DFT results

crystal & system & theory & remark & result \\
\hline
α-SiO₂ (cristobalite) (101) functionalized with 4.9 OCH₃ groups per nm² & etch step (*O)3Si(OCH3) + HF(g) → (*O)2SiF(OCH3) + *OH (HF breaking the Si-O back bond), 1.63 nm² cell & HSE06-D3(BJ)//r²SCAN+rVV10 & the product has a lower form & calculated gap of the thin slab with its surface states (with the products adsorbed) 6.84 eV \\
(0001)-oriented β-Si₃N₄ capped with F and NH at respective areal densities of 6.0 and 6.0 per nm² & etch step (*N)SiF3 + COF2(g) → *N(COF) + SiF4(g) (COF2 breaking the last Si-N back bond; once the site has reacted with 2 HF), 1.50 nm² cell & HSE06-D3(BJ)//r²SCAN+rVV10 & one edge is a state of the slab's back & calculated gap of the thin slab with its surface states (before the step) 4.99 eV; highest occupied level of the slab (before the step, relative to vacuum) -7.04 eV; lowest unoccupied level of the slab (before the step, relative to vacuum) -2.06 eV; calculated gap of the thin slab with its surface states (at the transition state) 4.99 eV; calculated gap of the thin slab with its surface states (after the step, with any gaseous product gone) 5.00 eV; highest occupied level of the slab (after the step, with any gaseous product gone, relative to vacuum) -7.17 eV \\
AlN(0001) with 0.75 ML OH and 0.25 ML H₂O on the top-layer Al sites & etch step *Al + *OH + HI(g) → *Al-I + H2O(g) (HI turning OH into H2O), 1.00 nm² cell & HSE06-D3(BJ)//r²SCAN+rVV10 & one edge is a state of the slab's back; the polar slab has an unscreened field; the surface is metastable, as it has a lower form & calculated gap of the thin slab with its surface states (before the step) 4.01 eV; highest occupied level of the slab (before the step, relative to vacuum) -7.56 eV; lowest unoccupied level of the slab (before the step, relative to vacuum) -3.55 eV \\
SH/H-terminated Ge(100)-(2×1) (one of each per dimer, all SH on one side of the row) & etch step (*Ge)2(*GeH)Ge(SH) + HCl(g) → (*Ge)2(*GeH)GeCl + H2S(g) (HCl replacing SH), at the Ge that starts bonded to S at 2.27, Ge at 2.45, Ge at 2.46 and Ge at 2.51 Å, whose 2.27 Å bond breaks, 1.28 nm² cell & HSE06-D3(BJ)//r²SCAN+rVV10 & its k-points omit Γ, so the gap may be too wide & calculated gap of the thin slab with its surface states (before the step) 1.73 eV; highest occupied level of the slab (before the step, relative to vacuum) -5.61 eV; lowest unoccupied level of the slab (before the step, relative to vacuum) -3.87 eV; calculated gap of the thin slab with its surface states (at the transition state) 1.55 eV; calculated gap of the thin slab with its surface states (after the step, with any gaseous product gone) 1.75 eV; highest occupied level of the slab (after the step, with any gaseous product gone, relative to vacuum) -5.70 eV \\
hydroxylated monoclinic HfO2(001), with 7.6 bridging OH per nm² & reaction O-H* + BCl3 → O-BCl2* + HCl (first ligand exchange), 1.06 nm² cell & HSE06-D3(BJ)//r²SCAN+rVV10 & - & calculated gap of the thin slab with its surface states (before the step) 5.94 eV; highest occupied level of the slab (before the step, relative to vacuum) -7.85 eV; lowest unoccupied level of the slab (before the step, relative to vacuum) -1.92 eV; calculated gap of the thin slab with its surface states (after the step, with any gaseous product gone) 5.45 eV; highest occupied level of the slab (after the step, with any gaseous product gone, relative to vacuum) -8.13 eV; lowest unoccupied level of the slab (after the step, with any gaseous product gone, relative to vacuum) -2.69 eV \\
amorphous InGaZnO₄ with a surface OH density of 6.9 nm⁻² & reaction O-H* + W(NtBu)2(NMe2)2 → O-W(NtBu)2(NMe2)* + HNMe2 (first ligand exchange), 1.16 nm² cell & HSE06-D3(BJ)//r²SCAN+rVV10 & crowded by its periodic images; one patch of a glass that a learned potential made & calculated gap of the thin slab with its surface states (at the transition state) 2.05 eV \\
GaN(10-10) passivated with one NH₂ group per top-layer Ga and one H atom per top-layer N & reaction N-H* + TiCl4 → N-TiCl3* + HCl (first ligand exchange), 0.99 nm² cell & HSE06-D3(BJ)//r²SCAN+rVV10 & - & calculated gap of the thin slab with its surface states (before the step) 3.57 eV; highest occupied level of the slab (before the step, relative to vacuum) -5.72 eV; lowest unoccupied level of the slab (before the step, relative to vacuum) -2.15 eV; calculated gap of the thin slab with its surface states (after the step, with any gaseous product gone) 3.59 eV; highest occupied level of the slab (after the step, with any gaseous product gone, relative to vacuum) -7.28 eV; lowest unoccupied level of the slab (after the step, with any gaseous product gone, relative to vacuum) -3.69 eV \\
hydroxylated monoclinic ZrO2(001), with 7.5 bridging OH per nm² & reaction O-Ta(NMe2)4* + H2O → O-Ta(NMe2)3(OH)* + HNMe2 (co-reactant's ligand exchange; following O-H* + Ta(NMe2)5 → O-Ta(NMe2)4* + HNMe2; the grafted Ta is bonded to two O of the surface), 1.07 nm² cell & r²SCAN+rVV10 & the saddle covers only a later part of the step & calculated gap of the thin slab with its surface states (at the transition state) 2.76 eV \\
Si(110), with one H on each top Si atom & reaction Si-H* + Ti(NMe2)4 → Si-Ti(NMe2)3* + HNMe2 (ligand exchange on a hydrogen-ended surface), 1.25 nm² cell & r²SCAN+rVV10 & its k-points omit Γ, so the gap may be too wide & calculated gap of the thin slab with its surface states (before the step) 2.07 eV; calculated gap of the thin slab with its surface states (after the step, with any gaseous product gone) 2.03 eV \\
amorphous Si₂N₂O surface bearing 1.7 NH₂ groups, 3.4 OH groups and 3.4 NH groups per square nanometer & etch step (*N)(*O)2Si(OH) + H2O(g) → (*O)2Si(OH)2 + *NH (H2O breaking the Si-N back bond, with a neighbouring group of the surface as the proton's relay), at the Si that starts bonded to O at 1.62, O at 1.63, O at 1.63 and N at 1.71 Å, whose 1.71 Å bond breaks, 1.18 nm² cell & HSE06-D3(BJ)//r²SCAN+rVV10 & one patch of a glass that a learned potential made; one site of one small amorphous model; the surface is metastable, as it has a lower form & calculated gap of the thin slab with its surface states (before the step) 5.24 eV; highest occupied level of the slab (before the step, relative to vacuum) -6.43 eV; lowest unoccupied level of the slab (before the step, relative to vacuum) -1.19 eV \\
bare (0001) face of hexagonal-phase La₂O₃ & etch step Br2(g) → Br and Br, at the surface (Br2 breaking its Br-Br bond), 1.20 nm² cell & HSE06-D3(BJ)//r²SCAN+rVV10 & - & calculated gap of the thin slab with its surface states (before the step) 5.38 eV; highest occupied level of the slab (before the step, relative to vacuum) -6.45 eV; lowest unoccupied level of the slab (before the step, relative to vacuum) -1.07 eV; calculated gap of the thin slab with its surface states (with the products adsorbed) 3.52 eV \\
fluorinated bixbyite Y2O3(111), with 3.1 bridging F per nm² & etch step *YF2 + *O + HF(g) + HF(g) → *YF2-F + *O-H + HF(g) (HF splitting its H-F bond over YF2 and O, with a second HF as the proton's relay), 1.94 nm² cell & HSE06-D3(BJ)//r²SCAN+rVV10 & - & calculated gap of the thin slab with its surface states (before the step) 5.15 eV; highest occupied level of the slab (before the step, relative to vacuum) -6.79 eV; lowest unoccupied level of the slab (before the step, relative to vacuum) -1.63 eV; calculated gap of the thin slab with its surface states (after the step, with any gaseous product gone) 5.17 eV; highest occupied level of the slab (after the step, with any gaseous product gone, relative to vacuum) -7.12 eV; lowest unoccupied level of the slab (after the step, with any gaseous product gone, relative to vacuum) -1.95 eV \\
Cl-covered Si₀.₅Ge₀.₅(100) surface (2×1, 1 Cl on each dimer atom) & etch step (*GeCl)(*Si)2SiCl + Cl2(g) → (*Si)2SiCl2 + *GeCl2 (Cl2 breaking the Si-Ge dimer bond), at the Si that starts bonded to Cl at 2.05, Si at 2.34, Si at 2.36 and Ge at 2.47 Å, whose 2.47 Å bond breaks, 1.22 nm² cell & HSE06-D3(BJ)//r²SCAN+rVV10 & a state is metallic, and so sensitive to the k-mesh; its electronic state is in doubt; its k-points omit Γ, so the gap may be too wide; one random arrangement of the alloy & calculated gap of the thin slab with its surface states (at the transition state) 0.00 eV \\
bare (110)-oriented InP substrate & etch step *PH + HCl(g) → Cl (on 1 In) + *PH-H (HCl splitting its H-Cl bond; once the site has reacted with 1 HCl), 1.47 nm² cell & HSE06-D3(BJ)//r²SCAN+rVV10 & its k-points omit Γ, so the gap may be too wide & calculated gap of the thin slab with its surface states (before the step) 2.28 eV; highest occupied level of the slab (before the step, relative to vacuum) -6.17 eV; lowest unoccupied level of the slab (before the step, relative to vacuum) -3.88 eV; calculated gap of the thin slab with its surface states (at the transition state) 2.30 eV; calculated gap of the thin slab with its surface states (with the products adsorbed) 2.30 eV \\
α-Al₂O₃(1-102) covered by 4.1 terminal OH and 4.1 bridging OH groups per nm² & etch step *Al + *OH + HI(g) → *Al-I + H2O(g) (HI turning OH into H2O), 1.22 nm² cell & HSE06-D3(BJ)//r²SCAN+rVV10 & - & calculated gap of the thin slab with its surface states (before the step) 6.15 eV; highest occupied level of the slab (before the step, relative to vacuum) -7.38 eV; lowest unoccupied level of the slab (before the step, relative to vacuum) -1.23 eV; calculated gap of the thin slab with its surface states (after the step, with any gaseous product gone) 4.74 eV; highest occupied level of the slab (after the step, with any gaseous product gone, relative to vacuum) -6.63 eV; lowest unoccupied level of the slab (after the step, with any gaseous product gone, relative to vacuum) -1.89 eV \\
wurtzite-phase ZnO(10-10) after fluorination, at 11.9 F per nm² & etch step *ZnF + *O + HF(g) + H2O(g) → *ZnF-F + *O-H + H2O(g), where F is shared with Zn and Zn (HF splitting its H-F bond over ZnF and O, with H2O as the proton's relay), at a site with one Zn that starts bonded to O at 1.88, O at 1.93, O at 1.99 and F at 2.05 Å, 1.34 nm² cell & r²SCAN+rVV10 & the surface is metastable, as it has a lower form & calculated gap of the thin slab with its surface states (before the step) 1.75 eV; calculated gap of the thin slab with its surface states (after the step, with any gaseous product gone) 1.71 eV \\